First-principles data

SrGe₂O₃S₂ (P2₁/c) / r2SCAN / formation energy: -1.8 eV/atom